We ran HSE06 on antisite C on the Si sublattice paired with a vanadium-for-Si substitution in 4H-SiC (space group P6_3mc, No. 186) (4H polytype, charge 0, spin 1/2, on the quasi-cubic site of Si and the quasi-cubic site of Si, about C1 symmetry, nucleus: C with 4 C at 1.62 to 1.67 Å, part of the defect, 3.07 Å from the atom with the most spin) and found that its A(¹³C) principal value (smallest in magnitude) is 20.0 MHz, its A(¹³C) principal value (second largest in magnitude) is 20.3 MHz, its A(¹³C) principal value (largest in magnitude) is 25.2 MHz and its core-polarization contribution to the ¹³C isotropic hyperfine coupling constant is -1.28 MHz.